Simulation summary

| formula | symmetry | system | theory | remark | result |
|---|---|---|---|---|---|
| polar orthorhombic (Pca21) HfO2 with Zr on 25% of the cation sites, with the dopants filling adjacent cation planes in turn, normal to the polar phase's c axis | - | stress-free, Hf24Zr8O64 cell, lowest unconstrained path found for polarization reversal in 32 formula units | r2SCAN+rVV10 | - | cell volume per cation at the saddle point 33.03 Å3; theoretical band-gap energy (at the transition state) 4.70 eV |
| an isolated pair of neutral K and Ag atoms | - | lowest electronic state found, head-on collision, by centre-of-mass energy | scalar-relativistic ωB97M-V | not checked against measurements | classical turning point at 1 eV 2.060 Å; classical turning point at 3 eV 1.886 Å; classical turning point at 10 eV 1.616 Å; classical turning point at 30 eV 1.348 Å; classical turning point at 100 eV 1.053 Å; classical turning point at 300 eV 0.813 Å |
| cubic Pb (metallic lead) | Fm$\bar{3}$m, #225 | B step edge (close-packed, triangular microfacet) on the (111) face, unreconstructed, monatomic step, from vicinal (332), terrace width 16.1 Å | DFT (PBEsol) | rough, as it depends on the slab's thickness; such dipoles came out smaller than the few measured ones | dipole moment per step-edge period μ$_{step}$ (positive for a work function decrease) 0.005 D |
| cubic Ir (iridium) | Fm$\bar{3}$m, #225 | C_i-O_Ir defect pair (O off-center), supercell with 108 lattice sites | PBEsol on rescaled r2SCAN geometries | not checked against measurements; may include binding to the vacancy beside O; the interaction reaches far, so further shells and periodic images may matter | E$_b$ of the most stable configuration found (E$_b$ > 0 for attraction) 1.383 eV |
| Mo(C$_6$H$_6$)$_2$-treated amorphous Al$_2$O$_3$ (7.2 OH/nm², Mo(C$_6$H$_6$) adsorbed, C$_6$H$_6$ released) | - | reaction Mo(C6H6)* + H2 → MoH(C6H6·H)*, simulation cell cross-section 1.11 nm² | HSE06-D3(BJ)//r2SCAN+rVV10 | not checked against measurements; a lower path may exist; one patch of a glass that a learned potential made; the precursor's own reaction is doubtful; the slab has a lower form | activation barrier relative to the adsorbed state 1.09 eV; transition-state energy referenced to the reactants at infinite separation 0.70 eV |
| amorphous SiO2 | - | reaction Si-O + HCl → Si-Cl + H-O of one molecule with one Si-O bond, at one 1.62 Å bond picked as typical, with the attacked Si bonded to 4 O, and the leaving O to 2 Si at an angle of 142° to the bond | r2SCAN+rVV10 | a learned potential made the glass | theoretical HOMO–LUMO gap at Γ of the initial molecule-free cell 6.27 eV; theoretical E$_g$ (supercell, Γ, pre-reaction complex) 5.94 eV; theoretical E$_g$(Γ) at the transition state 5.31 eV; theoretical Γ–Γ gap of the periodic cell in the product configuration 5.90 eV |
| the aqueous equilibrium [In(OH)3(H2O)3] ⇌ [In(OH)4]⁻ + 2 H2O + H⁺ | - | - | DLPNO-CCSD(T)/CBS//B3LYP-D4 plus ωB97M-V/SMD solvation with no outer waters and a literature proton hydration energy | the same calculation in ωB97M-V/SMD missed its lab check; the method's mean absolute error on like measurements is 4.4 log units | dissociation constant (pKa, 25 °C) 6.6 |
| gas-phase ion-pair formation e⁻ + Si(vinyl)Cl3 → Si(vinyl)Cl2⁺ + Cl⁻ + e⁻ | - | - | ωB97M-V//ωB97X-D3(BJ) | not checked against measurements | thermochemical threshold E$_{th}$(0 K) 8.22 eV |
| N on O's site in amorphous InGaZnO4 of low density (4.75 g/cm³) | - | at an O site originally bonded to Ga at 1.86 Å, Zn at 1.96 Å, Zn at 2.00 Å, Zn at 2.07 Å, Fermi level at the conduction band minimum, against ½N2 and ½O2 | DD-PBE0 | a learned potential made the glass; not checked against measurements, and a related check on crystals missed; one site in one model | defect formation energy E^f[X^q] for q = +1 7.27 eV; defect formation energy E^f[X^q] for q = -1 3.42 eV |
| pristine TiN(100) compared to amorphous Si$_3$N$_4$ bearing NH$_2$ (4.3 nm⁻²) and NH (4.3 nm⁻²) | - | initial uptake of tricarbonyl(trimethylenemethane)ruthenium after the inhibitor butanethiol (100 Pa; a layer with a one-molecule gap in each cell wherever it stays), precursor partial pressure 10 Pa | transition-state theory on rev-vdW-DF2//r2SCAN+rVV10 (no better than guessing on published processes) | this method missed its lab check on sticking probabilities; first steps on ideal surfaces, not a film's selectivity; one patch of a glass that a learned potential made; the limits are for a further step that takes 1 s or no time; the slab has a lower form; this approach missed its lab check on selectivity; uptake on TiN(100) is rough | lower limit of log10 of the uptake rate on TiN(100) over that on Si$_3$N$_4$ at 150 °C -26.4; lower limit of log10 of the uptake rate on TiN(100) over that on Si$_3$N$_4$ at 250 °C -21.7; lower limit of log10 of the uptake rate on TiN(100) over that on Si$_3$N$_4$ at 350 °C -18.5; upper limit of the base-10 logarithm of the uptake rate on TiN(100) relative to Si$_3$N$_4$ at 150 °C -21.2; upper limit of the base-10 logarithm of the uptake rate on TiN(100) relative to Si$_3$N$_4$ at 250 °C -16.2; upper limit of the base-10 logarithm of the uptake rate on TiN(100) relative to Si$_3$N$_4$ at 350 °C -13.9 |
| wurtzite AlN co-doped with Ca (4.17% of cation sites) and V (2.08% of cation sites) | - | cell and ions relaxed to zero stress, single Al$_{45}$Ca$_2$VN$_{48}$ SQS cell | HSE06 hybrid DFT | not checked against measurements | unit-cell edge length a 3.135 Å; c 4.996 Å |
| In-deficient site (V_In) with added H close to the a-Al$_2$O$_3$/a-In$_3$GaZn$_2$O$_8$ interface | - | 2.3 angstroms inside the In$_3$GaZn$_2$O$_8$ (amorphous) from interface 1 | TASK | one site in one model; a metastable level in HSE06; the glass itself may hold the carrier; the same calculation in HSE06 missed its lab check | E(0/-1) − E$_V$, with E$_V$ of amorphous In$_3$GaZn$_2$O$_8$ 1.23 eV |